formula & case & theory & remark & electric quadrupole coupling constant C_Q of the O-17 nucleus [MHz] \\
\hline
a-InGaZnO$_{4}$ obtained at a quenching rate of 270 K ps⁻¹ & O atom (bonded to 1 In and 3 Zn; 3.28 Å from the defect) at an O vacancy (charge +2; the missing O was bonded to 1 In, 1 Ga and 2 Zn; nearest metals In at 2.2 Å, Ga at 2.4 Å, Zn at 2.4 Å, Zn at 2.5 Å and In at 3.6 Å) & LAK on r2SCAN geometries & such values missed their lab check; a learned potential made the glass; the sign means little, as η is near 1 & 2.69 \\